Calculated properties

Q: What does LC-ωPBE give for a N3≡Ga• dangling bond near the Al2SiO5/GaN(0001) interface (0.9 Å into the GaN from interface 1, the Ga face, (0001), of GaN against Al2SiO5, total charge 0, reaction: Ga• + H2 → Ga-H + H) (remark: one path at one site in one model; the released atom ends up bonded, not free; not checked against measurements)?
A: The activation energy of the forward reaction is 0.51 eV.

Task: estimate the r²SCAN+rVV10 result for a Si dangling bond (backed by three Si, a model of the Pb1 centre) near the interface of Si4O5N2 on Si(001) (1.0 Å into the Si from interface 2, total charge 0, reaction: Si-H + HF → Si-F + H2) (remark: one path at one site in one model; not checked against measurements).
Answer: activation energy of the forward reaction 1.33 eV, reverse activation energy 1.82 eV and reaction energy -0.50 eV

Task: estimate the r2SCAN meta-GGA result for normal Zn-O bond near the interface of a-HfO2 on a-In3GaZn2O8 (0.4 Å into the amorphous HfO2 from interface 2, total charge 0, reaction: Zn-O + H2 → Zn-H + H-O) (remark: one path at one site in one model; the bonds that change differ from those named; not checked against measurements).
Answer: activation energy of the forward reaction 0.86 eV, reverse activation energy 0.80 eV and reaction energy 0.06 eV

Task: estimate the r2SCAN meta-GGA result for a near-interface V_O at the cation-terminated In0.5Ga0.5As(001)/Al2O3 interface (5.8 Å into the amorphous Al2O3 from interface 1, the upper cation-terminated (001) face of In0.5Ga0.5As against Al2O3, total charge +1, reaction: H in the O vacancy → the vacancy + H on a nearby anion) (remark: one path at one site in one model; not checked against measurements).
Answer: activation energy of the forward reaction 2.44 eV

Task: estimate the HSE06 hybrid DFT result for a N3≡Si• dangling bond near the Si3N4/Al0.25Ga0.75N polar-face interfaces (1.0 Å into the amorphous Si3N4 from interface 2, the N face, (000-1), of Al0.25Ga0.75N against Si3N4, total charge +1, reaction: Si-H + H on an anion → bare Si + H2) (remark: one path at one site in one model; the bonds that change differ from those named; not checked against measurements).
Answer: activation energy of the forward reaction 1.87 eV

Q: What does HSE06 hybrid DFT give for near-interfacial V_O in an amorphous Al2O3/InGaZnO4 bilayer, both layers amorphous (1.5 Å into the amorphous InGaZnO4 from interface 1, total charge +1, reaction: H in the O vacancy → the vacancy + H on a nearby anion) (remark: one path at one site in one model; not checked against measurements)?
A: The activation energy of the forward reaction is 1.38 eV, the reverse activation energy is 1.18 eV and the reaction energy is 0.20 eV.

Task: estimate the r2SCAN meta-GGA result for an O vacancy near the interface of amorphous HfO2 on amorphous InGa3Zn2O8 (6.3 Å into the amorphous InGa3Zn2O8 from interface 1, total charge +1, reaction: H in the O vacancy → the vacancy + H on a nearby anion) (remark: one path at one site in one model; not checked against measurements).
Answer: activation energy of the forward reaction 1.07 eV

Task: estimate the r2SCAN meta-GGA result for an O vacancy near the interface of monoclinic HfO2(001) on amorphous SiO2 (6.0 Å into the amorphous SiO2 from interface 1, total charge 0, reaction: Si-Si + H2O → Si-OH + H-Si) (remark: one path at one site in one model; may include a change elsewhere in the stack; not checked against measurements).
Answer: activation energy of the forward reaction 1.81 eV, reverse activation energy 2.48 eV and reaction energy -0.66 eV

Task: estimate the HSE06 hybrid DFT result for regular O site near the interface between amorphous InGaZn4O7 and amorphous Al2O3 on top of it (3.8 Å into the amorphous InGaZn4O7 from interface 2, total charge +1, reaction: among the atoms of O-H, a step that breaks Zn-O, Zn-O and O-H and forms Zn-O and O-H) (remark: one path at one site in one model; a more direct path may be much lower; not checked against measurements).
Answer: activation energy of the forward reaction 1.17 eV and reverse activation energy 0.75 eV

Task: estimate the HSE06 hybrid DFT result for a Si-centred dangling bond with O₂Si back-bonds near the interface of SiO2 on Si(001), model #2 (0.9 Å into the amorphous SiO2 from interface 1, total charge 0, reaction: Si-H → bare Si + H on a nearby anion) (remark: one path at one site in one model; a route with other bond changes is lower; this method missed its lab check).
Answer: activation energy of the forward reaction 3.56 eV and reverse activation energy 1.04 eV

Task: estimate the HISS result for near-interfacial V_O in an amorphous SiO2/InGaZnO4 bilayer, both layers amorphous (0.1 Å into the amorphous SiO2 from interface 2, total charge +2, reaction: H in the O vacancy + H on a nearby anion → the vacancy + H2) (remark: one path at one site in one model; a doubtful saddle; no saddle lies above both ends; not checked against measurements).
Answer: activation energy of the forward reaction 2.10 eV

Q: What does r2SCAN meta-GGA give for an O dangling bond (backed by one Si) near the interface of SiO2 on Si0.75Ge0.25(001) strained to Si (5.3 Å into the amorphous SiO2 from interface 1, total charge 0, reaction: O-H + H′2 → O-H′ + HH′) (remark: one path at one site in one model; the reactants have a lower arrangement; the same calculation in HSE06 missed its lab check)?
A: The activation energy of the forward reaction is 2.74 eV.

Task: estimate the HSE06 hybrid DFT result for near-interface N vacancy in SiO2/GaN(1-100) (1.7 Å into the GaN from interface 1, total charge +2, reaction: H in the N vacancy → the vacancy + H on a nearby anion) (remark: one path at one site in one model; not checked against measurements).
Answer: activation energy of the forward reaction 1.71 eV, reverse activation energy 1.71 eV and reaction energy -0.01 eV

Task: estimate the HISS result for a C3≡Si• dangling bond near the SiO2/4H-SiC polar-face interfaces, model 3 (0.6 Å into the 4H-SiC from interface 1, the Si face, (0001), of 4H-SiC against SiO2, total charge +1, reaction: Si-H + H in a bond of the channel → bare Si + H2) (remark: one path at one site in one model; the same calculation in HSE06 missed its lab check).
Answer: activation energy of the forward reaction 1.28 eV, reverse activation energy 1.12 eV and reaction energy 0.16 eV

Q: What does HISS give for Si_2O≡Si dangling bond near the interface in Si(001)/SiO2/HfO2 (0.5 Å into the Si from interface 4, the lower (001) face of Si against SiO2, total charge 0, reaction: Si-H + H2O → Si-OH + H2) (remark: one path at one site in one model; the molecule starts bonded to another atom; not checked against measurements)?
A: The activation energy of the forward reaction is 2.60 eV.

Q: What does HISS give for an N dangling bond (backed by three Ga) near the interface of Si3N4 on the polar faces of GaN (0.9 Å into the GaN from interface 2, the N face, (000-1), of GaN against Si3N4, total charge 0, reaction: N• + H2 → N-H + H) (remark: one path at one site in one model; the released atom ends up bonded, not free; an end point may not be fully relaxed; more than one step, with one saddle converged; not checked against measurements)?
A: The activation energy of the forward reaction is 0.36 eV.